| Compound | Symmetry | Case | Functional | Remark | Result |
|---|---|---|---|---|---|
| Si₃H₈* → SiH₃SiH₂SiH₂* + H* on CoSi(100) (Co/Si-terminated) with 2.6 nm⁻² of preadsorbed acetylacetonate | - | 1.56 nm² cell, acac: acetylacetonate | harmonic transition-state theory on rev-vdW-DF2 | this method missed its lab check on clean surfaces' barriers | log10 k_b (s⁻¹ per site, unit coverages) at 300 °C 8.8; log10 γ (reaction probability per gas-phase collision with the surface, no blocking by the layer, 300 °C) 0.0 |
| unpassivated θ-TaN(0001), Ta-terminated | - | ordered monolayer of the amine C12H27N (R-NH2 → RNH2*, R = dodecyl), molecular coverage 5.38 nm⁻², 2 per periodic cell | r²SCAN+rVV10 on rev-vdW-DF2 geometries | not checked against measurements | substrate workfunction (WF) before SAM deposition 5.24 eV |
| HNMe2 adsorbed on α-quartz SiO2(10-10) with 7.6 vicinal silanols per nm² | - | coverage 0.76 per nm², intact | ωB97M-V//r²SCAN+rVV10 | the same calculation in r2SCAN+rVV10 missed its lab check; at best metastable, as a reacted form is lower in r2SCAN+rVV10 | E_slab+ads − E_slab − E_ads,free -0.75 eV |
| bare monoclinic-phase HfO₂ (1̄11) substrate | - | C atom (bonded to 3 H and N; C-N 1.44 Å; one of 7 alike) of intact adsorbed Sn(NMe2)4, surface concentration Γ = 0.76 nm⁻² | r²SCAN+rVV10 | - | length of the shortest carbon–hydrogen bond 1.09 angstrom; max. C-H bond distance 1.11 angstrom; vertical position with respect to the top non-H surface atom prior to adsorption 2.1 angstrom |
| rutile GeO2 | P42/mnm | Al on Ge's site next to Ga on Ge's site, in its lowest form at each charge | HSE06 | the supercell may bias an open shell's anisotropy; not checked against measurements | change in defect formation energy at -1.5% volumetric strain under hydrostatic deformation, charge state -1, Fermi level at the VBM 75 meV; change in defect formation energy at +1.5% volumetric strain under hydrostatic deformation, charge state -1, Fermi level at the VBM -75 meV; change in defect formation energy at -2% biaxial strain in the (001) plane for charge state -1, with the Fermi level at the VBM 132 meV; change in defect formation energy at +2% biaxial strain in the (001) plane for charge state -1, with the Fermi level at the VBM -93 meV; strain-induced shift in formation energy for charge state q = -1 with E_F at the valence band maximum, uniaxial stress along [100], ε = -1% 22 meV; strain-induced shift in formation energy for charge state q = -1 with E_F at the valence band maximum, uniaxial stress along [100], ε = +1% -10 meV |
| zircon-type hafnium silicate | - | silicon on the hafnium site next to silicon on the hafnium site, q = -2 | r2SCAN | such values missed their lab check | initial-state O 1s BE shift vs. pristine bulk (one atom, 3.1 Å from defect center) -0.83 eV; initial-state O 1s BE shift vs. pristine bulk (one atom, 3.2 Å from defect center) 0.44 eV; initial-state O 1s BE shift vs. pristine bulk (one atom, 3.3 Å from defect center) -0.98 eV; oxygen 1s initial-state core-level shift (CLS) in binding energy with respect to the pristine crystal, for the one atom with the lower value among 2 inequivalent types 3.6 Å from the center of the defect -1.65 eV; O 1s BE(defective) − BE(pristine), initial state only, single atom, higher-valued of 2 kinds of site at 3.6 Å from the defect centre 0.57 eV; oxygen 1s initial-state core-level shift (CLS) in binding energy with respect to the pristine crystal, for the one atom with the lower value among 2 inequivalent types 3.8 Å from the center of the defect -1.73 eV |
| cubic cobalt disilicide (CoSi₂) | Fm3̄m | (111) cleavage through a layer of substitutional W on Co sites, C1 fluorite type, W density 2.05 nm⁻² (1/4 planar primitive cells), cell kept neutral, split between atomic planes 1.53 Å apart, Si as the outermost layer on each side | PBEsol on rescaled r²SCAN geometries | not checked against measurements | W_sep(with W) − W_sep(pure) per W atom for rigid cleavage -0.27 eV; rigid-block cohesive strength estimated at the separation of maximum traction in r2SCAN 28.4 GPa; relative change in peak traction compared with the pure crystal, estimated at the r2SCAN peak opening -2.7 % |
| amorphous In-Ga oxide (In:Ga = 2:1) | - | H atom (of a hydroxyl; nearest O at 1.004 and 2.71 Å; its O has Ga at 1.98 Å (which has 5 O), In at 2.11 Å (6 O), In at 2.22 Å (6 O); H at 1.287 Å) at two interstitial H from a split H2 (charge 0; as one H on metal and a hydroxyl; the metals nearest to either H are In at 1.7 Å, Ga at 2.5 Å, In at 2.7 Å, In at 2.8 Å and In at 3.0 Å) | LAK on r²SCAN geometries | such values missed their lab check, which had only other elements; a learned potential made the glass | electric quadrupole coupling constant C_Q of the ²H nucleus 0.193 MHz; EFG asymmetry parameter η 0.01 |
| the aqueous cleavage of the Si-N bond of SiF3-N(SiH3)2 (a cluster model of silicon nitride) by acid hydrolysis with H3O⁺ | - | 2 further explicit waters, etchant at 1 mol/L, associative path | ωB97M-V/SMD//B3LYP-D4 | this method missed its lab check | electronic energy of the reactant complex relative to the isolated reactants -20.8 kJ/mol; electronic energy of TS1 (Si–O bond formation) relative to the isolated reactants -0.6 kJ/mol; electronic energy of formation of the first intermediate (adduct) from the isolated reactants -10.1 kJ/mol; relative electronic energy of TS2 (H transfer, separated reactants as zero) 9.1 kJ/mol; INT2 (adduct) electronic energy relative to infinitely separated reactants -16.5 kJ/mol; electronic energy ΔE of the third TS (transfer of H) measured from the isolated reactants -20.7 kJ/mol |
| isolated Pt atom adsorbed at the B-type ledge of Ir(111) (triangular microfacet geometry) | - | - | transition-state theory on RPBE with r²SCAN+rVV10's prefactor | the same calculation in r2SCAN+rVV10 missed its lab check on barriers; the prefactor is assumed, and may be tenfold off | interlayer mass-transport rate per path, exchange mechanism, downward, at 25 °C 3.1e-06 s⁻¹; interlayer mass-transport rate per path, exchange mechanism, downward, at 100 °C 0.011 s⁻¹; interlayer mass-transport rate per path, exchange mechanism, downward, at 250 °C 130 s⁻¹; interlayer mass-transport rate per path, exchange mechanism, downward, at 400 °C 23000 s⁻¹ |
| reaction Pt(CH3)3(Cp)* → Pt(CH3)3* + (Cp)* on Si-terminated PtSi(011) (axes b < a < c) precovered with 17.7 Pt per nm² | - | surface cell area 1.58 nm² | harmonic transition-state theory on optB88-vdW//rev-vdW-DF2 | the same calculation in rev-vdW-DF2 missed its lab check on clean surfaces' barriers; the barrier may be far too high, as the path may not begin at the reactant's lowest pose; the surface itself rearranges; may be too fast, as any rise to the separated fragments isn't counted | base-10 logarithm of the reactive sticking coefficient at 300 °C 0.0 |
| polar orthorhombic (Pca21) Hf₀.₅Zr₀.₅O₂ with Be on 3.12% of the cation sites and compensating vacancies on 1.56% of the O sites | - | (001) film, 0% biaxial strain, Zr₁₆Hf₁₅BeO₆₃ SQS cell, homogeneous polarization switching via the tetragonal phase | r²SCAN+rVV10 | not checked against measurements; the tetragonal structure is distorted | ferroelectric switching barrier 40.7 meV per formula unit; energy of the switched state relative to the initial state, with the dopant sites unchanged 17.0 meV per formula unit; half the switched polarization along c 45.5 μC/cm² |
| an extra Ge atom in amorphous Zr2Al2O7 | - | Fermi level at mid-gap | r²SCAN+rVV10 on r²SCAN geometries | not checked against measurements; a learned potential made the glass | most stable charge state 2 e |
| wurtzite BeO | P63mc | F on O's site, net spin 1 μB at charge -2 and 0 μB at charge -3, in a metastable form at charge -2 | DD-r²SCAN | it has rearranged away from the named sites; one charge is never the lowest (negative U); one vibration describes it poorly; such values missed their lab check | Huang–Rhys factor in charge state -2, starting from the geometry of charge state -3 45; effective phonon frequency ħΩ for charge state -2 in the -2/-3 configuration coordinate diagram 49 meV; Huang–Rhys factor in charge state -3, starting from the geometry of charge state -2 40; effective phonon frequency ħΩ for charge state -3 in the -2/-3 configuration coordinate diagram 49 meV; FWHM at 0 K of the luminescence from hole capture by a centre of charge -3 0.65 eV |
| decomposition of NH₃* into NH₂* and H* over Ru(0001) with MeCp preadsorbed at 1.9 × 10¹⁴ cm⁻² | - | surface cell area 1.59 nm² | harmonic transition-state theory on r²SCAN+rVV10//rev-vdW-DF2 | the same calculation in rev-vdW-DF2 missed its lab check on clean surfaces' barriers | log10(k_f/s⁻¹) at 200 °C 3.5; log10(k_f/s⁻¹) at 300 °C 5.1; log10(k_f/s⁻¹) at 400 °C 6.3; log10 k_b (s⁻¹ per site, unit coverages) at 300 °C 0.9 |
| amorphous In-Zn oxide (In:Zn = 1:2) | - | O atom (bonded to 2 In and 2 Zn; 3.16 Å from the defect) at interstitial H (charge -1; as a hydroxyl; nearest metals Zn at 2.5 Å, Zn at 2.6 Å, Zn at 2.7 Å, Zn at 2.8 Å and Zn at 2.9 Å) | r2SCAN | not checked against measurements; a learned potential made the glass; it may ionize in a larger cell; metals trap two of the electrons, and in HSE06 such forms are almost never as stable as charge +1; includes a lasting rearrangement of the glass; without the cell's charged background, about 0.2 eV higher per unit of positive charge; with the core hole its sign may differ | O 1s binding energy shift in the initial-state approximation, relative to the O mean in the pristine film -0.41 eV; O 1s BE shift (initial state only, same atom, defective minus pristine) 0.06 eV |
| S on the Al site at the coincidence interface between IrAl(110) and Ta-terminated TaN(0001) in the WC structure | - | substitution at the most compressed Al site, coverage one solute per 1.14 nm², 9 and 16 surface cells matched, relative rotation 5.9°, TaN strained -0.4% and -4.2% | r2SCAN | not checked against measurements; an idealized interface, with no sites tried inside the TaN | segregation energy E_seg (zero: solute substituting in bulk IrAl, negative: bound) -0.16 eV |
| cubic magnesium oxide (MgO) | Fm3̄m | hydrogen at an interstitial site next to gallium incorporated on the magnesium sublattice, charge +1, spin 1/2, about C4v symmetry, nucleus: Ga with 1 H at 1.70 Å and 5 O at 1.85 to 2.12 Å, part of the defect, 1.7 Å from the atom with the most spin | HSE06 | this charge is never the stable one | C_Q(⁶⁹Ga) -50.4 MHz; EFG asymmetry parameter η 0.00; net unpaired spin inside the atomic Voronoi polyhedron 0.204 electrons; site-projected net spin of s character (PAW sphere) 0.206 electrons; p contribution to the site's PAW-sphere spin magnetisation 0.098 electrons; atomic d spin population ρ_d (PAW sphere) 0.012 electrons |
| bare Nb(110) | - | ordered monolayer of the amine C12H27N (R-NH2 → RNH2*, R = dodecyl), 4.34 molecules per nm², 1 per cell | BEEF-vdW on rev-vdW-DF2 geometries | not checked against measurements | grafting energy per molecule from the vapour onto the ungrafted surface (favourable when negative) -1.51 eV; substrate workfunction (WF) before SAM deposition 4.68 eV |
| a-GaZnO (Ga:Zn = 1:2) | - | Zn atom (with a share of the trapped electrons; neighbours O at 1.98, 2.01 and 2.09 Å; nearest metal Ga at 2.46 Å; 1.54 Å from the defect) at an O vacancy (charge 0; the missing O was bonded to 1 Ga and 2 Zn; nearest metals Ga at 1.5 Å, Zn at 1.5 Å, Zn at 1.9 Å, Ga at 3.0 Å and Zn at 3.3 Å) | r2SCAN | not checked against measurements; a learned potential made the glass; with the core hole its sign may differ | Zn 1s binding energy shift in the initial-state approximation, relative to the Zn mean in the pristine film 0.40 eV; Zn 1s BE shift (initial state only, same atom, defective minus pristine) 0.73 eV |
| a-In–Ga–Zn–O with cation ratio In:Ga:Zn = 5:1:6 | - | O atom (bonded to 1 In, 1 Ga and 1 Zn; 2.93 Å from the defect) at an O vacancy holding one H (charge +1; as H on metal; the missing O was bonded to 3 In; nearest metals In at 2.1 Å, In at 2.3 Å, In at 2.5 Å, Zn at 3.4 Å and In at 3.5 Å) | r2SCAN | such values missed their lab check; a learned potential made the glass | ¹⁷O quadrupole coupling C_Q (eQV_zz/h) 3.95 MHz; EFG asymmetry parameter η 0.26 |
| theta-alumina | - | magnesium incorporated on the aluminum sublattice next to hafnium incorporated on the aluminum sublattice, lowest-energy structure taken separately for each charge | r2SCAN | the supercell may bias an open shell's anisotropy; not checked against measurements | strain derivative of the defect formation energy, dE_f/dε, for biaxial tension in the (001) plane, q = -1, E_F at the VBM -400 meV/%; rate of change of formation energy with axial tensile strain, stress applied along [100] only, charge -1, electron chemical potential at the valence band maximum -99 meV/% |
| diamond cubic silicon | - | platinum at a substitutional site next to indium at a substitutional site, lowest-energy structure taken separately for each charge | HSE06 | - | donor level (0/+1) above E_v 0.42 eV; pressure coefficient of the (+1/0) transition level relative to the valence band maximum 0 meV/GPa; pressure dependence of the (+1/0) level depth below E_C, d(E_C − E_T)/dP -18 meV/GPa |
| amorphous In-Zn oxide (In:Zn = 1:5) | - | O atom (bonded to 4 Zn; 3.11 Å from the defect) at an O vacancy holding one H (charge +1; as H on metal; the missing O was bonded to 1 In and 3 Zn; nearest metals Zn at 2.0 Å, Zn at 2.2 Å, In at 2.6 Å, Zn at 2.7 Å and Zn at 3.2 Å) | r2SCAN | such values missed their lab check; a learned potential made the glass | ¹⁷O quadrupole coupling C_Q (eQV_zz/h) -2.62 MHz; EFG asymmetry parameter η 0.45 |
| bixbyite indium oxide | Ia3̄ | nitrogen incorporated on the oxygen sublattice, spin-polarized, total moment 2 μB at charge state +3 and 1 μB at charge state +2 | r2SCAN | - | mass-weighted atomic displacement between the relaxed +3 and +2 charge states 3.52 amu^½ Å; maximum ionic displacement between the +3 and +2 charge states 0.20 angstrom |
| intermediate complex in the gas-phase insertion reaction of YCl₃ with SiF₂ forming Y(SiClF₂)Cl₂ | - | multiplicity 1, old and new bonds coexisting, off-pathway | ωB97X-D3(BJ) | - | S − ΣS(free reactants) at 298 K, 1 bar -162.2 J/(mol K); Y–F distance for the extra bond between the two reactants 2.40 angstrom; Mayer bond order of the additional Y–F bond between the two reactants 0.23; Hirshfeld group charge Q of the atoms originating from the first reactant 0.00 e |
| the aqueous equilibrium [Pb(C6H4O2)(H2O)2] ⇌ [Pb(C6H4O2)(OH)]⁻ + H2O + H⁺ | - | ligand, in any protonation state: catecholate | ωB97M-V/SMD//B3LYP-D4 with no outer waters and a literature proton hydration energy | this method missed its lab check; the method's mean absolute error on like measurements is 4.1 log units | acid ionization constant (pK_a) at 25 °C 9.9; standard reaction Gibbs energy at 25 °C 56.4 kJ/mol |
| cubic zirconium nitride (ZrN) | Fm3̄m | osmium at an interstitial site | optB86b-vdW on r²SCAN geometries | not checked against measurements; it pushes an atom of N off its site | solution energy of Os relative to bulk Os 9.96 eV |
| wurtzite AlN | P63mc | O on N's site next to Zr on Al's site, in its lowest form at each charge | DD-r²SCAN | not checked against measurements | lowest principal elastic dipole moment at charge -1 and E_F = E_v (positive sign: defect expands the lattice) 10.0 eV; median eigenvalue of P_ij for q = -1 and E_F = E_v (positive = lattice expansion) 22.9 eV; maximum eigenvalue of the elastic dipole tensor P_ij for q = -1 and E_F = E_VBM (positive = expansive) 24.4 eV |
| tetragonal (P42/nmc) HfO2 with Ho on 18.8% of the cation sites and compensating vacancies on 4.69% of the O sites | - | stress-free, one quasi-random Hf26Ho6O61 cell | HSE06 | not checked against measurements; the tetragonal cell is distorted, and is tetragonal only on average; nearer to cubic than to tetragonal | mean high-frequency relative permittivity 4.31 |
| a shorted capacitor of tetragonal (P4mm) BaTiO3 (001) between V(001) electrodes | - | 17 cation planes thick, ending in BaO, bcc V strained to fit the film, started as one domain, polarity named as it started | RPBE on r²SCAN+rVV10 geometries | the same calculation in HSE06 missed its lab check; the electrode is strained by up to 5.9%; the film split into two opposed domains, so its polarization and field are only means; carriers spilled into the film in r2SCAN+rVV10, so barriers and fields reflect a pinned band edge, not the interface; rough, as the potential in the film isn't linear | electron Schottky barrier height with polarization pointing away from the interface -0.44 eV; electron SBH at the interface on the head side of the polarization vector -0.46 eV; Schottky barrier for holes Φ_Bp (P away from the contact) 2.28 eV; hole barrier Φ_h at the interface with positive bound polarization charge 2.30 eV |
| m-ZrO₂(1̄11) carrying 2.3 terminal OH/nm², 2.3 bridging OH/nm² and 2.3 H₂O/nm² | - | reaction O-H* + ZnEt2 → O-ZnEt* + C2H6 (first ligand exchange), 1.33 nm² surface cell | ωB97M-V//r²SCAN+rVV10 | not checked against measurements | adsorption energy of the reactant before it reacts (negative values mean binding) -1.07 eV; reaction energy for the lowest-energy site found, between separated reactants and separated products -2.00 eV |